DFT results

formula, space group, system, functional, result
Y4N3, I4/mmm, -, DFT-PBEsol, density of electronic states g(E) within roughly 0.2 eV on either side of the Fermi level 0.347 states/eV per atom
CoFe4(001), Fmmm, d_slab = 9.9 Å, PBEsol+DMFT, max. long-lived d moment (PM state) 2.378 μ_B; max. d-shell μ_inst 2.681 μ_B
ZnSn4MgO6, Cm, "ultrathin sheet, thickness of 2 layers", rVV10, harmonic average of the effective mass of holes over crystal directions 2.628 m₀
Ba4NiSbO8, Cmmm, -, DFT (r2SCAN), lattice parameter a 5.767 angstrom; unit-cell edge length b 13.10 angstrom; c-axis length 5.755 angstrom